Calculated properties

PET-OMat-S (machine-learned potential) gives the (010) facet of Hg3SSe2 [Cc] (19.3 Å slab) a surface energy of 0.14 J/m2. optB88-vdW predicts that the (010) surface of Pb2CdS2Se [P1] (8.4 Å film) (remark: doubtful: it includes the strain energy of another functional's geometry) has a surface energy of 0.47 J/m2. MACE-MPA-0 (machine-learned potential) predicts that MgAg2TiSe4 [I-4] has a formation energy from the elements of -0.72 eV per atom. MACE-MPA-0 (machine-learned potential) predicts that Al4Co4Ni4CuAg3 [Immm] has a formation energy from the elements of -0.10 eV per atom. r2SCAN gives In incorporated on the Cd sublattice (site 2 of 2) in Cd3Hg2Se5 [Cm] (substituted fraction x = 1/9) a calculated largest gap near EF of 0.230 eV and a calculated highest occupied to lowest unoccupied eigenvalue gap of 0.000 eV. r²SCAN+D3(BJ) predicts that ZrTiSe6 [P-1] has an excess enthalpy over a mechanical mixture of P21/m ZrSe3 and P21/m TiSe3 of 9.824 meV atom⁻¹. MACE-MPA-0 (machine-learned potential) predicts that a neutral Ta monovacancy in Ta2CSi [P63/mmc] (32-atom supercell, elemental reference states) has a formation enthalpy of 3.68 eV. BEEF-vdW gives a neutral N monovacancy in U2N2Te [P-3m1] (30-atom supercell, elemental reference states) (remark: doubtful: it includes the strain energy of another functional's geometry) a formation enthalpy of 3.41 eV. PET-MAD-S 1.6 (machine-learned potential) predicts that a neutral Al monovacancy in NbAuAl [I4mm] (27-atom supercell, elemental reference states) has a formation enthalpy of 1.80 eV. HSE06 gives the (001) facet of MnTiF6 [Fm-3m] (7.9 Å slab) a calculated energy gap of 4.27 eV. r2SCAN gives the (11-20) facet of IrRh2Ni2Al5 [R3m] (6.2 Å slab) (remark: doubtful) a DOS within ~0.2 eV of EF of 0.460 states/eV per atom. SevenNet-0 (machine-learned potential) predicts that a neutral C vacancy in Mn4AuC2As [P-6m2] (32-atom cell, from the pure elements) has a formation enthalpy of 0.50 eV. r²SCAN+rVV10 predicts that W substituting for Cr in CrPd2Au [P4/mmm] (1 in 8) has a DOS within ~0.4 eV of EF of 0.696 states/eV per atom, a spin polarization near EF of 69.61 %, a total spin magnetic moment of the cell of 26.72 Bohr magnetons and a highest spin magnetic moment among all atomic sites of 3.740 Bohr magnetons. LDA gives a neutral Te monovacancy (4-fold site) in Hf2Sn2S5Te3 [Cm] (36-atom supercell, elemental reference states) (remark: doubtful: it includes the strain energy of another functional's geometry) a formation enthalpy of 0.77 eV. HSE06 predicts that the (11-20) facet of SrSn2Te3 [P-3m1] (11.3 Å slab) has a calculated energy gap of 0.83 eV. r2SCAN predicts that a neutral H interstitial in FeCo6Ge [P-6m2] (24-atom cell) has a DOS within ~0.4 eV of EF of 0.838 states/eV per atom, a spin polarization near EF of -65.78 %, a total spin magnetic moment of the cell of 38.05 Bohr magnetons and a highest spin magnetic moment among all atomic sites of 2.962 Bohr magnetons. PBEsol predicts that Ni incorporated on the Zn sublattice in ZnO [I4cm] (substituted fraction x = 1/16) has a total spin magnetic moment of the cell of 2.074 Bohr magnetons and a highest spin magnetic moment among all atomic sites of 1.502 Bohr magnetons. rev-vdW-DF2 predicts that Ge4TeS3Se4 [P1] has a formation energy from the elements of -0.24 eV per atom. PBEsol predicts that a neutral Si monovacancy in ThCr2Si2-type SrCo2Si2 (25-atom supercell) has a DOS within ~0.4 eV of EF of 0.617 states/eV per atom. HSE06 predicts that the (001) surface of Pd6CuGa5 [P2/m] (12.3 Å film) (remark: doubtful: it includes the strain energy of another functional's geometry) has a surface energy of 1.01 J/m2. HSE06 gives Si substituting for Ga in ScGaAl2N4 [Cmmm] (1 in 4) (remark: doubtful) a calculated largest gap near EF of 2.712 eV, a total spin magnetic moment of the cell of 0.250 Bohr magnetons and a highest spin magnetic moment among all atomic sites of 0.094 Bohr magnetons. PET-OMAD-S (machine-learned potential) gives ZnCdTaN3 [C2/m] a volume per atom of 11.4 Å^3/atom. PBEsol gives a neutral He interstitial in Mg2TiSiN4 [Pmn21] (32-atom cell, from the pure elements) a formation enthalpy of 1.31 eV. r2SCAN predicts that RhAl2Cu2 [P4/m] has a DOS within ~0.4 eV of EF of 0.346 states/eV per atom. HSE06 predicts that the (10-10) facet of GdPdSb [P63mc] (3.9 Å slab) has a calculated energy gap of 0.00 eV. SevenNet-0 (machine-learned potential) predicts that RbAgHgSe2 [C2/m] (remark: doubtful: it relaxed to a cell whose proportions differ from the given one's by over 8%; without LO-TO splitting) has an ω_max(Γ) of 171 1/cm. OFR2 gives TiHf6Zr2 [Amm2] a calculated energy gap of 0.00 eV. PET-OMat-S (machine-learned potential) predicts that CsRb4I5 [R-3m] has a minimum optical phonon frequency ω_min at the Γ point (imaginary modes negative) of 20.40 1/cm. HSE06 gives the (100) facet of HfFeP [Pnma] (15.5 Å slab) (remark: doubtful: it includes the strain energy of another functional's geometry) a surface energy of 2.42 J/m2. HISS gives the (11-20) facet of La3Bi2S [P-3m1] (6.7 Å slab) a calculated energy gap of 0.00 eV. LDA predicts that a neutral Al monovacancy (site 5 of 6) in ScGaAl6N8 [Pm] (32-atom supercell) (remark: doubtful: the moment doesn't fit the electron count, so bands are partly filled on this k-mesh) has a total spin magnetic moment of the cell of 1.375 Bohr magnetons and a highest spin magnetic moment among all atomic sites of 0.233 Bohr magnetons. r2SCAN predicts that La2Nb25C27 [R-3m] (distant dopant pair) has a shortest La–La distance of 5.577 Å.